Calculated properties

Ti2Nb2Al4Si2C9 in P-3m1 by r²SCAN → bulk elastic modulus 223 GPa
La₅Ge₂Te₂ in Cmce, orthorhombic by r2SCAN+rVV10 → bulk elastic modulus 50 GPa
InBS₃ in R-3, rhombohedral by r2SCAN+rVV10 → bulk elastic modulus 40 GPa
Lu₇AgGe₄O₂₀ in P-1, triclinic by r²SCAN → bulk elastic modulus 94 GPa
Mn₃Ge₂ in R-3m, rhombohedral by r²SCAN → bulk elastic modulus 73 GPa
Mg₇FeSi₄O₁₆ in P-1, triclinic by r2SCAN+U → bulk elastic modulus 133 GPa
Pt₂Te in P6₃/mmc, hexagonal by r²SCAN → bulk elastic modulus 162 GPa
Pt₆Cu₂Zn in P-31m, trigonal by r²SCAN → bulk elastic modulus 231 GPa
Hf8Te7 in I4mm by r2SCAN+D4 → bulk elastic modulus 41 GPa
Li₁₁Mg₆Al₁₅As₄Se₈S₂₀ in P-42m, tetragonal by r²SCAN → bulk elastic modulus 51 GPa
ThPd₃ in P6₃/mmc, hexagonal by r²SCAN → bulk elastic modulus 147 GPa
Fe₂Mo₃O₁₂ (ferric molybdate) in P-1, triclinic by r2SCAN+U+rVV10 → bulk elastic modulus 44 GPa
ordered Ga₀.₅Al₀.₅Ge₀.₅Si₀.₅Se in R-3m, rhombohedral by r2SCAN+rVV10 → bulk elastic modulus 39 GPa
Ba₂WO₃F₄ in Cc, monoclinic by r2SCAN+rVV10 → bulk elastic modulus 71 GPa
K2Ti4O9 in P-3c1 by r²SCAN → bulk elastic modulus 98 GPa
Sr₁₅B₄N₁₄ in P4, tetragonal by r²SCAN → bulk elastic modulus 59 GPa
CsAsO3 in P21/c by r2SCAN+rVV10 → bulk elastic modulus 26 GPa
Bi2Zr9N6 in P-62m by r²SCAN → bulk elastic modulus 153 GPa
Sc3TiC2 in Pmma by r²SCAN → bulk elastic modulus 99 GPa
NaSr₆Nb₁₆O₃₂ in Pmm2, orthorhombic by r²SCAN → bulk elastic modulus 109 GPa
ZnSn3O7 in P63 by r²SCAN → bulk elastic modulus 175 GPa
ordered Ba₀.₅Sr₀.₅Ge₀.₅Si₁.₅ in Pnma, orthorhombic by r²SCAN → bulk elastic modulus 38 GPa
CuGa₂AsSe₂ in I-4m2, tetragonal by r²SCAN → bulk elastic modulus 70 GPa
ThOTe in P4/nmm by r2SCAN+rVV10 → bulk elastic modulus 86 GPa